Calculated properties

[r2SCAN+rVV10 with independent particles and HSE06's gap, where absorption reaches 1 per μm] orthorhombic CuGePS in Pca21 (remark: by direct transitions alone, 0.55 eV above the indirect gap): threshold energy hν for an absorption coefficient of 1 per micron = 1.81 eV
[r2SCAN with independent particles and HSE06's gap, where absorption reaches 1 per μm] triclinic BaGa2GeS6 (BGGS) in P1 (remark: by direct transitions alone, 0.09 eV above the indirect gap): threshold energy hν for an absorption coefficient of 1 per micron = 3.99 eV
[r2SCAN with independent particles and HSE06's gap, where absorption reaches 1 per μm] monoclinic BaGeS3 in P21/c, gap: HSE06, wavelength: 589, thickness: 500 (remark: by direct transitions alone, 0.20 eV above the indirect gap): threshold energy hν for an absorption coefficient of 1 per micron = 3.74 eV
[r2SCAN with independent particles and G0W0's gap, where absorption reaches 1 per μm] Ga4SnSb2Se in I-42m: threshold energy hν for an absorption coefficient of 1 per micron = 0.68 eV
[r2SCAN with independent particles and G0W0's gap, where absorption reaches 1 per μm] tetragonal Ga2S2Te in I41md, gap: G0W0, wavelength: 589, thickness: 500 (remark: by direct transitions alone, 0.15 eV above the indirect gap): threshold energy hν for an absorption coefficient of 1 per micron = 3.74 eV
[r2SCAN with independent particles and HSE06's gap, where absorption reaches 1 per μm] monoclinic AsSe2 in C2 (remark: by direct transitions alone, 0.14 eV above the indirect gap): threshold energy hν for an absorption coefficient of 1 per micron = 1.89 eV
[r2SCAN with independent particles and HSE06's gap, where absorption reaches 1 per μm] tetragonal Ga2GeMgN4 in I-42m, gap: HSE06, wavelength: 532, thickness: 500: threshold energy hν for an absorption coefficient of 1 per micron = 3.49 eV
[r2SCAN with independent particles and HSE06's gap, where absorption reaches 1 per μm] rhombohedral CdGa4Sb4Se in R3m: threshold energy hν for an absorption coefficient of 1 per micron = 1.18 eV
[r2SCAN+rVV10 with independent particles and G0W0's gap, where absorption reaches 1 per μm] tetragonal Mg3Te4Zn in I-42m: threshold energy hν for an absorption coefficient of 1 per micron = 3.69 eV
[r2SCAN+rVV10 with independent particles and G0W0's gap, where absorption reaches 1 per μm] monoclinic ClCoSe in C2/m, gap: G0W0, wavelength: 193, thickness: 500: threshold energy hν for an absorption coefficient of 1 per micron = 1.52 eV
[r2SCAN+U with independent particles and HSE06's gap, where absorption reaches 1 per μm] wolframite-type manganese(II) molybdate in P2/c, gap: HSE06, wavelength: 365, thickness: 500 (remark: by direct transitions alone, 0.16 eV above the indirect gap): threshold energy hν for an absorption coefficient of 1 per micron = 2.69 eV
[r2SCAN with independent particles and HSE06's gap, where absorption reaches 1 per μm] monoclinic AgNpSe2 in P21/c (remark: 0.38 eV above the gap): threshold energy hν for an absorption coefficient of 1 per micron = 1.81 eV